[DFT-r2SCAN] monoclinic Cu2HgGeTeS3 [Cm]: mean atomic volume = 22 A^3/atom
[DFT-HSE06] tetragonal barium hafnium oxide (Ba3Hf2O7) [I4/mmm]: calculated smallest direct band-gap energy E_g,dir = 5.28 eV, calculated band-gap energy (incl. SOC) = 5.16 eV, density ρ = 7.72 g/cm^3, decomposition energy ΔE_d (compound minus competing phases) = -1 meV/atom